Crystal, Space group, Case, Method, Remark, Result
the reaction Al(CH3CH(CH2)CH3)3Cl* + Ta(CH3)3Cl* → Al(CH3CH(CH2)CH3)2Cl* + Ta(CH3CH(CH2)CH3)(CH3)3Cl* on Al-terminated Al3Ta(110), -, -, RPBE//rev-vdW-DF2, -, activation energy E_a (reference: reactants adsorbed separately) 2.93 eV
gas-phase dissociation Ta(NtBu)Cl3⁻ → TaCl3 + NtBu⁻, -, -, ωB97M-V//ωB97X-D3(BJ), not checked against measurements; a ground state's spin is unsure; spin-contaminated, ΔE_diss(0 K) 7.03 eV
elementary step CH2CHCCH2O* + O* → CHCHCCH2O* + OH* on Ru(10-15), -, -, harmonic transition-state theory on optB88-vdW//rev-vdW-DF2, the same calculation in rev-vdW-DF2 missed its lab check on barriers, "log10(k_f/s⁻¹) at 200 °C, per site at unit coverages -1.6; log10(k_f/s⁻¹) at 300 °C, per site at unit coverages 0.9; log10(k_f/s⁻¹) at 400 °C, per site at unit coverages 2.7; log10 of the reverse rate coefficient in s⁻¹ per surface site at 300 °C, for unit coverages of the reacting species 0.9"
gaseous MoBr, -, name: molybdenum monobromide, binary-encounter-Bethe (BEB) theory on Hartree-Fock orbitals with an ωB97M-V threshold, not checked against measurements; its ionization threshold is unsure; Hartree-Fock's electronic state may differ from DFT's, peak total electron-impact ionisation cross-section 10.3 Å²; position of the maximum in the electron ionisation cross-section 60 eV
Fd-3m silicon host with tellurium impurities at 3.12% occupancy of the Si site (1.5×10²¹ cm⁻³), -, "periodically repeated neutral dopants, lattice constants fixed at the undoped r2SCAN values, no SOC", DFT (r2SCAN), the same calculation in HSE06 missed its lab check, "computed host band gap change from the same number of free electrons alone (jellium countercharge, no dopant atoms) -0.032 eV; electron effective mass from the plasma frequency (undoped host in jellium, same n) 0.370 m0; unscreened free-carrier plasma energy of the undoped crystal with as many electrons and a uniform neutralising background 3.40 eV"
anatase TiO2 supercell of 8 formula units with 1 Lu substituting for Ti and 1 F for O, -, "lowest arrangement found, stress-free, space group Cmm2, the ideal anatase cell's axes a ≤ b, single domain at 0 K and fixed strain", r²SCAN+rVV10 with PBEsol's Born charges and ε∞, "this method missed its lab check; the cell is polar, so this may be a frozen ferroelectric's response", dielectric constant along b between fields of ±1 MV/cm 96.6; ΔP_b from 0 to 1 MV/cm (E ∥ b) 8.47 μC/cm2; volumetric capacitive energy density at 1 MV cm⁻¹ along b 3.83 J/cm³
Mo2C, Pbcn, interstitial Al, RPBE on r²SCAN geometries, not checked against measurements, solution energy of Al relative to bulk Al 4.45 eV
"Al-terminated θ-CuAl2(001) with 8.3 O atoms per nm², deposited at random and annealed", -, "mean of 2 samples, 144 Å² surface cell", DFT (r2SCAN), -, mean Al-O bond length between added atoms and substrate 1.81 Å
"wurtzite AlN alloyed with In and Y at 12.5% and 12.5% of the cation sites, respectively", -, "fully relaxed, single Al36In6Y6N48 SQS", DFT (LDA), the same calculation in HSE06 missed its lab check, computed band gap (counting any defect levels) 2.75 eV
gas-phase oxidative addition Rh(MeCp) + H2 → RhH2(MeCp), -, -, r²SCAN-D4 on a saddle from the learned potential OrbMol-v2, not checked against measurements; DFT didn't confirm this saddle, "transition-state electronic energy relative to the separated reactants (triplet path, step 1 of 2) -1.0 kJ/mol; transition-state electronic energy relative to the separated reactants (triplet path, step 2 of 2) -94.3 kJ/mol"
gas-phase ion-pair process e⁻ + RuCl2(OH) → RuCl2⁺ + OH⁻ + e⁻, -, -, r²SCAN-D4//ωB97X-D3(BJ), not checked against measurements; a ground state's spin is unsure, thermodynamic threshold (T = 0 K) 10.58 eV
rock-salt AlN co-doped with 8.33 at.% Zn and 4.17 at.% Ta (cation basis), -, "fully relaxed, single Al42Zn4Ta2N48 SQS", r²SCAN+rVV10, this method missed its lab check, energy relative to the wurtzite phase 333.2 meV per formula unit
reaction IrCp(CO)* → Ir(CO)* + (Cp)* on Al/Ir-terminated IrAl(110), -, -, optB88-vdW//rev-vdW-DF2, the same calculation in rev-vdW-DF2 missed its lab check, transition-state energy relative to the adsorbed reactant 0.90 eV
amorphous In-Ga-Zn oxide (In:Ga:Zn = 4:2:3), -, "O atom (bonded to 4 In; to 3 In and 1 Zn without the defect; 3.96 Å from the defect) at an O vacancy holding two H (charge +2; as one H on metal and a hydroxyl; the missing O was bonded to 2 In and 2 Ga; nearest metals Ga at 1.8 Å, Ga at 2.2 Å, In at 2.4 Å, In at 2.5 Å and Zn at 3.5 Å)", DFT (r2SCAN), "not checked against measurements; a learned potential made the glass; without the cell's charged background, about 0.2 eV higher per unit of positive charge; with the core hole its sign may differ", O 1s XPS binding energy shift (initial-state approximation) referenced to the mean of all O sites in the defect-free film 0.00 eV; defect-induced initial-state shift in the O 1s binding energy of the same atom 0.34 eV
"amorphous multicomponent oxide with In, Ga and Zn cations in a mole ratio of 3:1:1", -, "O atom (bonded to 2 In and 1 Ga at 1.84 to 2.23 Å), no defects, quench #3", HSE06 on r²SCAN geometries, such values missed their lab check; a learned potential made the glass, nuclear quadrupole coupling constant C_Q of ¹⁷O 6.25 MHz
hexagonal close-packed rhenium, -, "(11-20) single crystal, transport along [0001], fully diffuse surface scattering (p = 0)", PBEsol + a Boltzmann size-effect model, the lattice has imaginary phonons at 295 K in one or more functionals, electrical resistivity as a 5 nm thin film at 295 K 14.0 micro-ohm cm; electrical resistivity as a 10 nm thin film at 295 K 11.8 micro-ohm cm; electrical resistivity as a 20 nm thin film at 295 K 10.6 micro-ohm cm